Computed values

| Formula | Symmetry | Theory | Magnetic moment per atom [Bohr magnetons per atom] |
|---|---|---|---|
| monoclinic Os<sub>2</sub>SiO<sub>4</sub>(PO<sub>4</sub>)<sub>2</sub> | C2/c, monoclinic | DFT-r2SCAN | 0.0 |
| monoclinic K<sub>3</sub>P<sub>7</sub>S<sub>19</sub> | P2<sub>1</sub>, monoclinic | r2SCAN+rVV10 | 0.0 |
| triclinic NaMn<sub>3</sub>O<sub>6</sub> | P1, triclinic | DFT-r2SCAN | 0.5 |
| monoclinic Ba<sub>4</sub>Fe<sub>2</sub>O<sub>7</sub> | C2/m, monoclinic | r2SCAN+U | 0.0 |